Simulation summary

CaCo2B2N(100) in No. 139, 6.9 Å thin film
functional: rMS-RPBEl
remark: doubtful
spin polarisation near the Fermi level: -19.26 %

In8N3As5 in No. 119, Te incorporated on the As sublattice (site 2 of 2), 1 out of 10
functional: DFT-PBEsol
substitution energy: -0.2 eV

La3CoBi in No. 140
functional: MACE-MPA-0 (machine-learned potential)
remark: doubtful
lowest optical phonon at the zone centre (negative if imaginary): 49.59 cm⁻¹

Hg3ZnS4, (010) thin film, thickness: approx. 8 Å, indexing: ordered cell
functional: HSEsol
calculated band gap: 1.9 eV